Simulation summary

With optB88-vdW on rev-vdW-DF2 geometries, we obtain for an ordered monolayer of the alcohol C12H26O (R-OH → RO* + ½ H2, R = dodecyl) on pristine (111) facet of Al (4.15 molecules per nm², 2 per cell) (remark: this kind of calculation missed its lab check; such changes were mostly too negative; noisy by about 0.05 eV; a thicker slab binds a little more weakly) a work function difference (coated minus uncoated) of -0.81 eV.

With rev-vdW-DF2, we obtain for an ordered monolayer of the sulfonic acid C8H18O3S (R-SO3H → RSO3* + ½ H2, R = octyl) on pristine (110) facet of Ta (4.35 molecules per nm², 1 per cell) (remark: this kind of calculation missed its lab check; such changes were mostly too negative; its size may be too small, as electrons can leak through the layer) a work function difference (coated minus uncoated) of -3.45 eV.

Calculations on an ordered monolayer of the alkyne C14H26 (R-C≡CH → RCC* + ½ H2, R = dodecyl) on pristine (111) facet of Au (5.49 molecules per nm², 2 per cell) with rev-vdW-DF2 (remark: this kind of calculation missed its lab check; such changes were mostly too negative; without the herringbone reconstruction) yield a work function difference (coated minus uncoated) of -2.26 eV.

Calculations on an ordered monolayer of the thiol C12H23F3S (R-SH → RS* + ½ H2, R = 12,12,12-trifluorododecyl) on pristine (111) facet of Ag (3.47 molecules per nm², 1 per cell) with optB88-vdW on rev-vdW-DF2 geometries (remark: this kind of calculation missed its lab check; without the metal adatoms that real thiolates bind; such changes were mostly too negative; noisy by about 0.05 eV) yield a work function difference (coated minus uncoated) of 0.45 eV.

With rev-vdW-DF2, we obtain for an ordered monolayer of the phosphonic acid C12H11O3P (R-PO(OH)2 → RPO3H* + ½ H2, R = biphenyl-4-yl) on bare (110)-oriented RuAl surface (3.99 molecules per nm², 2 per cell) (remark: this kind of calculation missed its lab check; r2SCAN+rVV10's magnetism here may be an artefact; such changes were mostly too negative) a work function difference (coated minus uncoated) of -2.25 eV.

Calculations on an ordered monolayer of the phosphonic acid C4H11O3P (R-PO(OH)2 → RPO3H* + ½ H2, R = butyl) on bare Ti(0001) (3.85 molecules per nm², 2 per cell) with r2SCAN+rVV10 on rev-vdW-DF2 geometries (remark: this kind of calculation missed its lab check; r2SCAN+rVV10's magnetism here may be an artefact; such changes were mostly too negative; without spin, though the layer may be magnetic) yield a work function difference (coated minus uncoated) of -2.26 eV.

With BEEF-vdW on rev-vdW-DF2 geometries, we obtain for an ordered monolayer of the carboxylic acid C19H38O2 (R-COOH → RCOO* + ½ H2, R = octadecyl) on uncoated beta-Mo₂N(001) (3.69 molecules per nm², 2 per cell) (remark: this kind of calculation missed its lab check; r2SCAN+rVV10's magnetism here may be an artefact; such changes were mostly too negative) a work function difference (coated minus uncoated) of -0.73 eV.

With BEEF-vdW on rev-vdW-DF2 geometries, we obtain for an ordered monolayer of the thiol C8H18S (R-SH → RS* + ½ H2, R = octyl) on bare (100)-oriented TiC surface (5.36 molecules per nm², 1 per cell) (remark: this kind of calculation missed its lab check; such changes were mostly too negative) a work function difference (coated minus uncoated) of -2.00 eV.

With optB88-vdW on rev-vdW-DF2 geometries, we obtain for an ordered monolayer of the phosphonic acid C10H6F17O3P (R-PO(OH)2 → RPO3H* + ½ H2, R = 1H,1H,2H,2H-perfluorodecyl) on pristine (111) facet of Pt (3.75 molecules per nm², 1 per cell) (remark: this kind of calculation missed its lab check; such changes were mostly too negative; noisy by about 0.05 eV) a work function difference (coated minus uncoated) of 0.06 eV.

With optB88-vdW on rev-vdW-DF2 geometries, we obtain for an ordered monolayer of the sulfonic acid C12H26O3S (R-SO3H → RSO3* + ½ H2, R = dodecyl) on pristine (111) facet of Ni (4.81 molecules per nm², 1 per cell) (remark: this kind of calculation missed its lab check; such changes were mostly too negative; noisy by about 0.05 eV) a work function difference (coated minus uncoated) of -0.47 eV.

With rev-vdW-DF2, we obtain for an ordered monolayer of the carboxylic acid C12H25NO2 (R-COOH → RCOO* + H*, R = 11-aminoundecyl, H* on a surface anion) on clean monoclinic WO₃(001) (1.84 molecules per nm², 1 per cell) (remark: this kind of calculation missed its lab check; such changes were mostly too negative; protons moved, so the layer isn't quite the equation's product) a work function shift ΔΦ on coating (vacuum-level step, excluding band bending) of -0.92 eV.

Calculations on an ordered monolayer of the thiol C11H25NS (R-SH → RS* + ½ H2, R = 11-aminoundecyl) on pristine (100) facet of Cu (5.26 molecules per nm², 2 per cell) with rev-vdW-DF2 (remark: this kind of calculation missed its lab check; without the metal adatoms that real thiolates bind; such changes were mostly too negative) yield a work function difference (coated minus uncoated) of -2.47 eV.